DFT results

rutile TiO2 [P4_2/mnm, No. 136], Pt_Ti center, net spin 1 μB at charge +1 and 0 μB at charge 0 / HSE06 (remark: depends on the cell's size; such values missed their lab check) / reorganization energy in charge state +1, from the optimized geometry of charge state 0 0.71 eV / Huang-Rhys parameter for charge state +1, from the relaxed geometry of charge state 0 18 / effective vibrational energy ħΩ of the charge +1 state along the +1/0 configuration coordinate 29 meV / reorganization energy in charge state 0, from the optimized geometry of charge state +1 0.94 eV / Huang-Rhys parameter for charge state 0, from the relaxed geometry of charge state +1 25 / effective vibrational energy ħΩ of the charge 0 state along the +1/0 configuration coordinate 31 meV
alpha-quartz SiO2 [P3221], F on O's site next to Mg on Si's site, net spin 0 μB at charge +1 and 1 μB at charge 0 / HSE06 (remark: it has rearranged away from the named sites; such values missed their lab check) / reorganization energy in charge state 0, from the optimized geometry of charge state +1 5.53 eV
diamond cubic Si [Fd-3m, No. 227], (Ga_Si + Ni_i) complex, net spin 1 μB at charge 0 and 0 μB at charge -1 / DD-r2SCAN (remark: such values missed their lab check) / reorganization energy in charge state 0, from the optimized geometry of charge state -1 0.10 eV / Huang-Rhys parameter for charge state 0, from the relaxed geometry of charge state -1 6.7 / effective vibrational energy ħΩ of the charge 0 state along the 0/-1 configuration coordinate 15 meV / reorganization energy in charge state -1, from the optimized geometry of charge state 0 0.10 eV / Huang-Rhys parameter for charge state -1, from the relaxed geometry of charge state 0 6.7 / effective vibrational energy ħΩ of the charge -1 state along the 0/-1 configuration coordinate 15 meV
zinc-blende GaP [F-43m], interstitial H, net spin 0 μB at charge +1 and 1 μB at charge 0, in a metastable form at charge +1 / HSE06 (remark: one charge is never the lowest (negative U); such values missed their lab check) / reorganization energy in charge state +1, from the optimized geometry of charge state 0 0.38 eV / Huang-Rhys parameter for charge state +1, from the relaxed geometry of charge state 0 23 / effective vibrational energy ħΩ of the charge +1 state along the +1/0 configuration coordinate 16 meV / reorganization energy in charge state 0, from the optimized geometry of charge state +1 0.41 eV / Huang-Rhys parameter for charge state 0, from the relaxed geometry of charge state +1 23 / effective vibrational energy ħΩ of the charge 0 state along the +1/0 configuration coordinate 17 meV
monoclinic HfO2, (S_O + V_O) complex, on the O site with 3 Hf neighbours at a mean 2.08 Å and the O site with 3 Hf neighbours at a mean 2.08 Å, net spin 0 μB at charge +2 and 1 μB at charge +1, in a metastable form at charge +1 / HSE06 (remark: it has rearranged away from the named sites; such values missed their lab check) / reorganization energy in charge state +2, from the optimized geometry of charge state +1 1.19 eV / Huang-Rhys parameter for charge state +2, from the relaxed geometry of charge state +1 46 / effective vibrational energy ħΩ of the charge +2 state along the +2/+1 configuration coordinate 21 meV / reorganization energy in charge state +1, from the optimized geometry of charge state +2 0.96 eV / Huang-Rhys parameter for charge state +1, from the relaxed geometry of charge state +2 37 / effective vibrational energy ħΩ of the charge +1 state along the +2/+1 configuration coordinate 20 meV
beta-Si3N4, (C_Si + Ge_Si) complex, net spin 0 μB at charge 0 and 1 μB at charge -1, in a metastable form at charge 0 / HSE06 (remark: from an extrapolated curve; such values missed their lab check) / reorganization energy in charge state -1, from the optimized geometry of charge state 0 2.10 eV / Huang-Rhys parameter for charge state -1, from the relaxed geometry of charge state 0 49
ordered Hf0.5Zr0.5O2 [Pc, No. 7], (V_O + V_Zr) complex, on the O site with 1 Hf + 2 Zr neighbours at a mean 2.11 Å, net spin 1 μB at charge -1 and 0 μB at charge -2 / HSE06 (remark: one charge is never the lowest (negative U); such values missed their lab check) / reorganization energy in charge state -1, from the optimized geometry of charge state -2 1.22 eV / Huang-Rhys parameter for charge state -1, from the relaxed geometry of charge state -2 36 / effective vibrational energy ħΩ of the charge -1 state along the -1/-2 configuration coordinate 28 meV / reorganization energy in charge state -2, from the optimized geometry of charge state -1 1.57 eV / Huang-Rhys parameter for charge state -2, from the relaxed geometry of charge state -1 47 / effective vibrational energy ħΩ of the charge -2 state along the -1/-2 configuration coordinate 29 meV
wurtzite GaN [P6_3mc, No. 186], (Be_Ga + V_N) complex, net spin 0 μB at charge +2 and 1 μB at charge +1 / HSE06 (remark: one charge is never the lowest (negative U); such values missed their lab check) / reorganization energy in charge state +2, from the optimized geometry of charge state +1 0.96 eV / Huang-Rhys parameter for charge state +2, from the relaxed geometry of charge state +1 43 / effective vibrational energy ħΩ of the charge +2 state along the +2/+1 configuration coordinate 20 meV / reorganization energy in charge state +1, from the optimized geometry of charge state +2 1.04 eV / Huang-Rhys parameter for charge state +1, from the relaxed geometry of charge state +2 42 / effective vibrational energy ħΩ of the charge +1 state along the +2/+1 configuration coordinate 22 meV
w-AlN, (Sc_Al + V_Al) complex, net spin 2 μB at charge -1 and 1 μB at charge -2 / r2SCAN (remark: such values missed their lab check) / reorganization energy in charge state -1, from the optimized geometry of charge state -2 0.57 eV / Huang-Rhys parameter for charge state -1, from the relaxed geometry of charge state -2 9.3 / effective vibrational energy ħΩ of the charge -1 state along the -1/-2 configuration coordinate 49 meV / reorganization energy in charge state -2, from the optimized geometry of charge state -1 0.54 eV / Huang-Rhys parameter for charge state -2, from the relaxed geometry of charge state -1 8.6 / effective vibrational energy ħΩ of the charge -2 state along the -1/-2 configuration coordinate 50 meV
2H-WSe2 [P6_3/mmc, No. 194], Re_W center, net spin 0 μB at charge +1 and 1 μB at charge 0 / r2SCAN (remark: such values missed their lab check) / reorganization energy in charge state +1, from the optimized geometry of charge state 0 0.21 eV / Huang-Rhys parameter for charge state +1, from the relaxed geometry of charge state 0 14 / effective vibrational energy ħΩ of the charge +1 state along the +1/0 configuration coordinate 15 meV / effective vibrational energy ħΩ of the charge 0 state along the +1/0 configuration coordinate 12 meV / emission FWHM at 0 K for hole capture in charge state 0 0.14 eV
cubic Y2O3, N_O center, net spin 1 μB at charge 0 and 0 μB at charge -1 / DD-r2SCAN (remark: such values missed their lab check) / reorganization energy in charge state 0, from the optimized geometry of charge state -1 1.12 eV / Huang-Rhys parameter for charge state 0, from the relaxed geometry of charge state -1 26 / effective vibrational energy ħΩ of the charge 0 state along the 0/-1 configuration coordinate 37 meV / reorganization energy in charge state -1, from the optimized geometry of charge state 0 1.13 eV / Huang-Rhys parameter for charge state -1, from the relaxed geometry of charge state 0 26 / effective vibrational energy ħΩ of the charge -1 state along the 0/-1 configuration coordinate 39 meV
periclase (MgO), Re_Mg center, net spin 3 μB at charge +2 and 2 μB at charge +1 / HSE06 (remark: such values missed their lab check) / reorganization energy in charge state +2, from the optimized geometry of charge state +1 1.22 eV / Huang-Rhys parameter for charge state +2, from the relaxed geometry of charge state +1 15 / effective vibrational energy ħΩ of the charge +2 state along the +2/+1 configuration coordinate 79 meV / reorganization energy in charge state +1, from the optimized geometry of charge state +2 1.21 eV / Huang-Rhys parameter for charge state +1, from the relaxed geometry of charge state +2 15 / effective vibrational energy ħΩ of the charge +1 state along the +2/+1 configuration coordinate 77 meV
cubic GaSb, O_Sb center, net spin 0 μB at charge +1 and 1 μB at charge 0 / DD-r2SCAN (remark: one charge is never the lowest (negative U); such values missed their lab check) / reorganization energy in charge state +1, from the optimized geometry of charge state 0 0.35 eV / Huang-Rhys parameter for charge state +1, from the relaxed geometry of charge state 0 33 / effective vibrational energy ħΩ of the charge +1 state along the +1/0 configuration coordinate 11 meV / reorganization energy in charge state 0, from the optimized geometry of charge state +1 0.19 eV / Huang-Rhys parameter for charge state 0, from the relaxed geometry of charge state +1 18 / effective vibrational energy ħΩ of the charge 0 state along the +1/0 configuration coordinate 10 meV
cubic diamond (C), vanadium at a substitutional site, net spin 1 μB at charge 0 and 2 μB at charge -1 / r2SCAN (remark: such values missed their lab check) / reorganization energy in charge state 0, from the optimized geometry of charge state -1 0.04 eV / Huang-Rhys parameter for charge state 0, from the relaxed geometry of charge state -1 0.53 / effective vibrational energy ħΩ of the charge 0 state along the 0/-1 configuration coordinate 81 meV / reorganization energy in charge state -1, from the optimized geometry of charge state 0 0.05 eV / Huang-Rhys parameter for charge state -1, from the relaxed geometry of charge state 0 0.55 / effective vibrational energy ħΩ of the charge -1 state along the 0/-1 configuration coordinate 85 meV
antiferrodistortive TiSrO3, V_Ti center, net spin 1 μB at charge -3 and 0 μB at charge -4 / HSE06 (remark: one charge is never the lowest (negative U); depends on the cell's size; may include a distortion of the host itself; from an extrapolated curve; such values missed their lab check) / reorganization energy in charge state -3, from the optimized geometry of charge state -4 1.48 eV / Huang-Rhys parameter for charge state -3, from the relaxed geometry of charge state -4 42
rutile GeO2 [P4_2/mnm, No. 136], Ni_Ge center, net spin 0 μB at charge 0 and 1 μB at charge -1 / HISS (remark: such values missed their lab check) / reorganization energy in charge state 0, from the optimized geometry of charge state -1 1.04 eV / Huang-Rhys parameter for charge state 0, from the relaxed geometry of charge state -1 15 / effective vibrational energy ħΩ of the charge 0 state along the 0/-1 configuration coordinate 62 meV / reorganization energy in charge state -1, from the optimized geometry of charge state 0 1.11 eV / Huang-Rhys parameter for charge state -1, from the relaxed geometry of charge state 0 16 / effective vibrational energy ħΩ of the charge -1 state along the 0/-1 configuration coordinate 63 meV
4H-SiC, (P_C + H_i) complex, on the quasi-cubic site of C, net spin 0 μB at charge +2 and 1 μB at charge +1, in a metastable form at charge +1 / r2SCAN (remark: one charge is never the lowest (negative U); it has rearranged away from the named sites; the pair isn't bound at some charges; from an extrapolated curve; such values missed their lab check) / reorganization energy in charge state +1, from the optimized geometry of charge state +2 0.32 eV / Huang-Rhys parameter for charge state +1, from the relaxed geometry of charge state +2 5.4
alpha-Al2O3 [R-3c, No. 167], Te_O center, net spin 1 μB at charge +5 and 0 μB at charge +4, in a metastable form at charge +4 / HISS (remark: it has rearranged away from the named sites; an unsure charge correction; such values missed their lab check) / reorganization energy in charge state +5, from the optimized geometry of charge state +4 1.40 eV / Huang-Rhys parameter for charge state +5, from the relaxed geometry of charge state +4 32 / effective vibrational energy ħΩ of the charge +5 state along the +5/+4 configuration coordinate 36 meV / reorganization energy in charge state +4, from the optimized geometry of charge state +5 1.37 eV / Huang-Rhys parameter for charge state +4, from the relaxed geometry of charge state +5 27 / effective vibrational energy ħΩ of the charge +4 state along the +5/+4 configuration coordinate 41 meV
monoclinic ZnGaInO4 [P2/m, No. 10], (O_i + O_i) complex, with its cations ordered, net spin 0 μB at charge 0 and 1 μB at charge -1, in a metastable form at charge 0 / DD-r2SCAN (remark: a lower electronic state was found; it has rearranged away from the named sites; one charge is never the lowest (negative U); the pair isn't bound at some charges; such values missed their lab check) / reorganization energy in charge state 0, from the optimized geometry of charge state -1 2.87 eV
ZB GaAs, Nb_Ga center, net spin 1 μB at charge +1 and 2 μB at charge 0 / DD-r2SCAN (remark: such values missed their lab check) / reorganization energy in charge state +1, from the optimized geometry of charge state 0 0.10 eV / Huang-Rhys parameter for charge state +1, from the relaxed geometry of charge state 0 4.7 / effective vibrational energy ħΩ of the charge +1 state along the +1/0 configuration coordinate 20 meV / reorganization energy in charge state 0, from the optimized geometry of charge state +1 0.10 eV / Huang-Rhys parameter for charge state 0, from the relaxed geometry of charge state +1 4.6 / effective vibrational energy ħΩ of the charge 0 state along the +1/0 configuration coordinate 21 meV
β-Ga2O3 [C2/m, No. 12], Zn_Ga center, on the Ga site with 4 O neighbours at a mean 1.84 Å, net spin 1 μB at charge 0 and 0 μB at charge -1, in a metastable form at charge -1 / r2SCAN (remark: from an extrapolated curve; such values missed their lab check) / reorganization energy in charge state 0, from the optimized geometry of charge state -1 0.46 eV / Huang-Rhys parameter for charge state 0, from the relaxed geometry of charge state -1 8.1
zinc-blende InP [F-43m], Tc on In's site, net spin 1 μB at charge +1 and 0 μB at charge 0 / r2SCAN (remark: such values missed their lab check) / reorganization energy in charge state +1, from the optimized geometry of charge state 0 0.08 eV / Huang-Rhys parameter for charge state +1, from the relaxed geometry of charge state 0 4.0 / effective vibrational energy ħΩ of the charge +1 state along the +1/0 configuration coordinate 17 meV / reorganization energy in charge state 0, from the optimized geometry of charge state +1 0.09 eV / Huang-Rhys parameter for charge state 0, from the relaxed geometry of charge state +1 4.0 / effective vibrational energy ħΩ of the charge 0 state along the +1/0 configuration coordinate 18 meV
zircon (ZrSiO4), N_O center, net spin 2 μB at charge +3 and 1 μB at charge +2, in a metastable form at charge +2 / r2SCAN (remark: one charge is never the lowest (negative U); the same atoms are lower as another defect; such values missed their lab check) / reorganization energy in charge state +3, from the optimized geometry of charge state +2 1.39 eV / Huang-Rhys parameter for charge state +3, from the relaxed geometry of charge state +2 43 / effective vibrational energy ħΩ of the charge +3 state along the +3/+2 configuration coordinate 27 meV / reorganization energy in charge state +2, from the optimized geometry of charge state +3 1.75 eV / Huang-Rhys parameter for charge state +2, from the relaxed geometry of charge state +3 39 / effective vibrational energy ħΩ of the charge +2 state along the +3/+2 configuration coordinate 40 meV
α-BeO, H_i center, net spin 0 μB at charge +1 and 1 μB at charge 0, in a metastable form at charge 0 / HSE06 (remark: one charge is never the lowest (negative U); such values missed their lab check) / reorganization energy in charge state +1, from the optimized geometry of charge state 0 3.56 eV / Huang-Rhys parameter for charge state +1, from the relaxed geometry of charge state 0 34 / effective vibrational energy ħΩ of the charge +1 state along the +1/0 configuration coordinate 101 meV / effective vibrational energy ħΩ of the charge 0 state along the +1/0 configuration coordinate 81 meV / emission FWHM at 0 K for hole capture in charge state 0 1.17 eV
zinc-blende CdTe, Au_Cd center, net spin 1 μB at charge 0 and 0 μB at charge -1 / HISS (remark: such values missed their lab check) / reorganization energy in charge state 0, from the optimized geometry of charge state -1 0.15 eV / Huang-Rhys parameter for charge state 0, from the relaxed geometry of charge state -1 16 / effective vibrational energy ħΩ of the charge 0 state along the 0/-1 configuration coordinate 8 meV / reorganization energy in charge state -1, from the optimized geometry of charge state 0 0.18 eV / Huang-Rhys parameter for charge state -1, from the relaxed geometry of charge state 0 18 / effective vibrational energy ħΩ of the charge -1 state along the 0/-1 configuration coordinate 9 meV
monoclinic ZrO2, Cl_O center, on the O site with 3 Zr neighbours at a mean 2.09 Å, net spin 1 μB at charge +2 and 0 μB at charge +1 / DD-r2SCAN (remark: one charge is never the lowest (negative U); from an extrapolated curve; such values missed their lab check) / reorganization energy in charge state +2, from the optimized geometry of charge state +1 1.19 eV / Huang-Rhys parameter for charge state +2, from the relaxed geometry of charge state +1 35
wurtzite ZnO [P6_3mc, No. 186], P_O center, net spin 0 μB at charge +1 and 1 μB at charge 0 / HISS (remark: one charge is never the lowest (negative U); a lower electronic state was found; from an extrapolated curve; such values missed their lab check) / reorganization energy in charge state 0, from the optimized geometry of charge state +1 3.22 eV